Compound & Symmetry & Theory & Result \\
\hline
La5AuTe4 & I4/m & r²SCAN+rVV10 & elastic constant C16 17.0 GPa \\
Y4Rh7P6 & Im-3m & r²SCAN & ε″ (interband, 3 eV) 9.2; ε″ (interband, 5 eV) 8.6 \\
Ca2IrZn3 & P63/mmc & r²SCAN & bandgap calculated with spin–orbit coupling (SOC) 0.00 eV \\
NbNi6Ga & P4/mmm & r²SCAN & Nb-4d N(EF) per eV per Nb atom 0.17; Ni-3d N(EF) per eV per Ni atom 0.14; Ga-4s N(EF) per eV per Ga atom 0.017; Ga-4p N(EF) per eV per Ga atom 0.21 \\